Within DFT-r2SCAN, a sheet of VNICl3 is found to have a unit cell dimension a of 5.937 Å, a b-axis lattice constant of 7.668 Å and a vertical height h between the lowest and highest atoms of 5.706 Å. Within DFT-r2SCAN, monoclinic S₄Sn₃Te₄Ti (Cm, #8) is found to have a unit cell dimension a of 13.41 Å, a b-axis lattice constant of 7.795 Å and a lattice constant c of 7.724 Å.